DFT results

Task: estimate the PBEsol ΔSCF on r2SCAN+rVV10 geometries result for a surface Zn atom (bonded to 3 O, and to Cl of the adsorbate; 0.8 Å below the adsorbate-free surface's top heavy atom) beside intact adsorbed Si2Cl6 on amorphous InGaZnO4 with 6.9 OH groups/nm² (coverage 0.86 per nm²) (remark: its lab check passed, but had no case like this; one small patch, and a learned potential made the glass; the surface is metastable, as it has a lower form; at best metastable, as a reacted form is lower; a bond of the surface opens).
Answer: Zn 2p3/2 core-level shift with respect to the substrate line 0.85 eV

Q: What does r2SCAN ΔSCF on r2SCAN+rVV10 geometries give for a surface Zn atom (bonded to 4 O; 1.3 Å below the adsorbate-free surface's top heavy atom; one of 2 alike) beside reacted acetylacetone (enol) (split into C5H7O2 (on Zn) and H (on O)) on hydroxylated (0001) slab of wurtzite ZnO (bridging OH: 5.6 nm⁻²) (coverage 0.92 per nm²) (remark: the slab has an unscreened polarization field; the slab's own field lowers the top's lines by roughly 0.2 eV against the substrate's; other products may be lower)?
A: The Zn 2p3/2 core-level shift with respect to the substrate line is 0.45 eV and the Zn 2p3/2 BE shift from the substrate line (initial-state part only) is 0.27 eV.